{"formula": "tetragonal MgHg₂Zn₂Se₅(100) slab", "sg": "I4̄m2, tetragonal", "case": "6.2 Å slab", "xc": "r2SCAN meta-GGA", "specific surface energy [J m-2]": 0.37}
{"formula": "MoRh7", "sg": "Fm-3m", "xc": "HSE12", "density of electronic states g(E) within roughly 0.4 eV on either side of the Fermi level [states/eV per atom]": 0.644}
{"formula": "monoclinic ZrTi₂Nb₆", "sg": "C2/m, monoclinic", "xc": "DFT (PBEsol)", "volume per atom [Å3/atom]": 17.7}
{"formula": "Sc2TiNbGe2", "sg": "P-4m2", "case": "(001) surface, 22.0 Å film", "xc": "DFT (PBEsol)", "WF [eV]": 2.92}
{"formula": "monoclinic Zr₆C₂NSe₃", "sg": "C2/m, monoclinic", "case": "I substitutional on Se (site 1 of 2), 1 of 9 replaced", "xc": "MACE-MPA-0 (machine-learned potential)", "energy of substitution [eV]": 2.45}
{"formula": "tetragonal Ni₅AsTe₂", "sg": "I4/mmm, tetragonal", "xc": "HSE06+D3(BJ)", "density of electronic states g(E) within roughly 0.2 eV on either side of the Fermi level [states/eV per atom]": 0.393}
{"formula": "hexagonal Zr₃Ta₃Si₂Ge", "sg": "P6̄2m, hexagonal", "xc": "r2SCAN meta-GGA", "mass density [g/cc]": 9.625, "average nearest-neighbor distance [Å]": 2.704, "a-axis lattice constant [Å]": 7.070, "c-axis length [Å]": 3.768, "average bond length from Si to its 9 closest atoms [Å]": 2.794, "average bond length from Ge to its 9 closest atoms [Å]": 2.700}
{"formula": "tetragonal Y₂Co₃AlGe₄", "sg": "P4̄m2, tetragonal", "xc": "r2SCAN meta-GGA", "density of electronic states g(E) within roughly 0.4 eV on either side of the Fermi level [states/eV per atom]": 0.553, "spin polarization near the Fermi level [%]": -20.97, "maximum spin magnetic moment on a single atom [μB]": 1.152}
{"formula": "Ni3In", "sg": "P63/mmc", "case": "Sb substituting for In, 1 in 6", "xc": "AM05", "density of electronic states g(E) within roughly 0.4 eV on either side of the Fermi level [states/eV per atom]": 1.207, "spin polarization near the Fermi level [%]": -4.98, "maximum spin magnetic moment on a single atom [μB]": 0.057}
{"formula": "orthorhombic Zr₂CuGe₄", "sg": "Cmcm, orthorhombic", "case": "Al substitutional on Ge (site 2 of 4), 6.25% Al doping", "xc": "r2SCAN meta-GGA", "a-axis lattice constant [Å]": 3.807, "unit cell dimension b [Å]": 33.35, "c-axis length [Å]": 3.798, "mean dopant-site bond length (CN = 6) [Å]": 2.689, "ΔV_atom/V_atom [%]": -0.027}
{"formula": "trigonal Mg₆RhAg₂", "sg": "P3̄m1, trigonal", "case": "neutral interstitial O, 36-atom supercell, elemental reference states", "xc": "HSE06 hybrid DFT", "remark": "doubtful: it includes the strain energy of another functional's geometry", "formation enthalpy [eV]": -3.92}
{"formula": "ZrTaSi", "sg": "P4/nmm", "case": "neutral B interstitial, 24-atom cell", "xc": "r2SCAN meta-GGA", "density of electronic states g(E) within roughly 0.4 eV on either side of the Fermi level [states/eV per atom]": 0.399}